DFT results

r2SCAN run on SiC3 (11-20) surface [R3m, no. 160], thickness t = 7.1 Å finished: work function = 5.09 eV
PBEsol run on NbTiO4 (100) surface [Cmmm, no. 65], thickness t = 13.2 Å finished: work function = 4.80 eV
PBEsol run on Ni2GeSi (010) surface [Pmc21, no. 26], thickness t = 5.6 Å finished: work function = 4.52 eV
PBEsol run on Ba2N [R-3m], (11-20) surface, 7.9 Å film finished: work function = 1.99 eV
LDA run on NiPtGe2 (010) surface [Pmc21, no. 26], thickness t = 18.2 Å finished: work function = 5.04 eV
r²SCAN+D3(BJ) run on ReMoW2S8 [Pm, no. 6], two-dimensional (2D) nanosheet, 1-layer-thick film finished: work function = 4.13 eV
LDA run on beta-SbO2 [C2/c], (001) surface, 3.9 Å film finished: work function = 6.32 eV
r2SCAN run on lacunar spinel Ta4GaSe8 (001) surface, thickness t = 15.5 Å finished: work function = 4.70 eV